Computed values

Sr2CuF6 (Pba2) was studied in r2SCAN shifted to the HSE06 gap, where its refractive index at 589 nm (along a) equals 1.45, its refractive index at 589 nm (along b) equals 1.45 and its refractive index at 589 nm (along c) equals 1.46.
tetragonal intermetallic LaIrIn2Bi (P4/mmm) was studied in r2SCAN+rVV10, where its permittivity at 633 nm (ε1) equals 14 and its permittivity at 633 nm (ε2) equals 22.
Within r2SCAN+rVV10, monoclinic cesium silver mercury bromide Cs2AgHg2Br8 (C2/m) is found to have a states at the Fermi level per eV per atom of its element (Ag 4d) of 0.56, a states at the Fermi level per eV per atom of its element (Hg 5d) of 0.001 and a states at the Fermi level per eV per atom of its element (Br 4p) of 0.20.
monoclinic silver mercury ruthenium fluoride Ag2HgRuF8 (P2/m) was studied in DFT-r2SCAN, where its largest spin moment within a sphere equals 1.14 μB.
tetragonal intermetallic HfFeRuGa (I-4m2) was studied in DFT-r2SCAN, where its plasma frequency equals 1.63 eV, its rms Fermi velocity equals 2.88 ×10⁵ m/s, its resistivity times mean free path equals 67.4 ×10⁻¹⁶ Ω m², its lowest plasma frequency equals 1.08 eV, its highest plasma frequency equals 1.85 eV and its resistivity times mean free path along best axis equals 53.2 ×10⁻¹⁶ Ω m².
Within DFT-r2SCAN, monoclinic palladium tin arsenide PdSnAs2 (C2/m) is found to have a mean Bader basin volume (Pd) of 19.9 Å³, a mean Bader basin volume (Sn) of 21.1 Å³ and a mean Bader basin volume (As) of 21.0 Å³.
Within r2SCAN+U shifted to the HSE06 gap, triclinic bismuth tungsten oxide Bi17W3O33 (P1) is found to have a refractive index at long wavelengths of 2.58, an electronic permittivity of 6.63, a refractive index at 589 nm of 2.55, a birefringence at long wavelengths of 0.240, a birefringence at 589 nm of 0.334 and an onset of direct absorption at 1 per μm of 1.54 eV.
monoclinic lithium rhodium hafnium oxide Li4RhHfO6 (C2) was studied in DFT-r2SCAN, where its nearest neighbours (Rh–O) equals 2.00 Å, its nearest neighbours (Li–O) equals 2.03 Å and its nearest neighbours (Hf–O) equals 2.07 Å.
Within DFT-r2SCAN, TaCoRuIr (Pmmm) is found to have a mean interband ε2 from 800 to 2500 nm of 42.
Within DFT-HSE06, hashemite (barium chromate(VI)) is found to have a theoretical band gap of 4.39 eV. In experiments on it, the band gap is 2.6 eV.
cubic Y3CBi (Pm-3m) was studied in DFT-r2SCAN, where its absorption of a small sphere in water (400 to 700 nm) equals 19 μm²/μm³ and its absorption of a small sphere in water (700 to 1350 nm) equals 9.2 μm²/μm³.
monoclinic intermetallic La4MgGa (Pm) was studied in DFT-r2SCAN, where its bulk modulus equals 35 GPa.